{"formula": "orthorhombic Bi2Sr2O5", "sg": "No. 62", "case": "on the r2SCAN structure", "xc": "an optimally tuned hybrid with spin-orbit coupling", "calculated min. direct gap [eV]": 3.85}